DFT results

Q: What does rev-vdW-DF2//r2SCAN+rVV10 give for tricarbonyl(trimethylenemethane)ruthenium adsorbed on a full inhibitor layer of butyltrihydroxysilane (bound by Si(nBu)(OH)3 + H* → SiC4H11O2* + H2O; 2.8 per nm²) on amorphous SiO2 with 4.1×10¹⁴ OH/cm² (supercell area of 1.45 nm²) (remark: not checked against measurements; one patch of a glass that a learned potential made; the slab has a lower form)?
A: The ΔE_ads for the molecularly adsorbed state (negative = stable) is -0.59 eV.